Fe3ScO6 (R32) by HSE06 hybrid DFT -> calculated energy gap 3.50 eV